Computed values

At the DFT-r2SCAN level, Nb15Sr24SbO64 (R3m) shows a formation energy per atom of -3.1 eV atom⁻¹.
According to r2SCAN+rVV10, In3Mg5 (Fmmm) has a formation energy per atom of -0.1 eV atom⁻¹.
At the DFT-HSE06 level, ordered Ge0.75Si0.25O2 (P3221) shows a formation energy per atom of -2.0 eV atom⁻¹.
At the DFT-r2SCAN level, CuSc5Se4 (I4/m) shows a formation energy per atom of -1.5 eV atom⁻¹.